crystal & symmetry & case & theory & remark & result \\
\hline
Ag2CdGeTe4 & I-4 & - & r2SCAN+rVV10 & - & E$_{f}$ -0.17 eV atom⁻¹ \\
lithium bismuthate & R$\bar{3}$ & - & hybrid DFT (HSE06) & - & mean atomic volume 12.5 Å³ per atom \\
TaWSi$_{4}$ & P4/mmm & (103) surface plane & DFT (r2SCAN) & - & E$_{vac}$ − E$_{F}$ 4.36 eV \\
Y7Th2C3N3F6 & P3m1 & - & DFT (r2SCAN) & - & Wulff shape elongation 1; Wulff shape flatness 3.54; dominant facet family's share of the equilibrium crystal shape (ECS) area 64 %; average surface energy γ$_{avg}$ of the Wulff particle 0.64 J/m2; formation energy of a 5-nanometer particle -2.319 eV atom⁻¹; Wadell sphericity of the Wulff polyhedron 0.67 \\
Hf6Os4Au3 & I4/mmm & (001) surface & DFT (r2SCAN) & - & surface formation energy 1.23 J/m2 \\
MnHf3Se7 & Pnma & - & r2SCAN+rVV10 & - & ρ 7.13 g/cm3; energy relative to competing phases 9 meV/atom; cohesive energy of the solid 5.28 eV atom⁻¹ \\
LiCa2Si3 & Fmmm & (111) surface & DFT (r2SCAN) & on (111), N next to Ca and Li, H to Ca and Si & DFT-r2SCAN reaction barrier for NH$_{3}$ dissociation from the adsorbed molecular precursor 0.58 eV; r²SCAN transition state energy for dissociative chemisorption of NH$_{3}$ -0.32 eV \\
LiNdSe$_{2}$ & R$\bar{3}$m & - & r2SCAN+rVV10 & 4f moments left out & magnetic moment 0.00 Bohr magnetons per atom \\
Ti$_{3}$TaVO$_{11}$ & P2$_{1}$/m & - & hybrid DFT (HSE06) & - & calculated smallest direct gap 2.84 eV; calculated electronic band gap E$_{g}$ with SOC included 2.14 eV \\
Sr2CrWO6 & I4/mmm & - & r2SCAN+U & - & ρ 6.92 g/cm3; energy relative to competing phases 18 meV/atom \\
CsNaZr6Co2P4S4 & R-3m & - & DFT (r2SCAN) & - & ρ 5.22 g/cm3; energy relative to competing phases 1 meV/atom; cohesive energy of the solid 5.44 eV atom⁻¹; total density of states (TDOS) at E$_{F}$ 0.23 per eV per atom \\
MnFeOs$_{3}$ & Cmcm & - & DFT (r2SCAN) & - & max. atomic moment 2.88 μB; saturation magnetic polarisation J$_{s}$ 0.00 T; modulus of the electron spin polarization P(E$_{F}$) 0.00 %; FM stabilisation energy against the most favourable competing order -195 meV per magnetic atom \\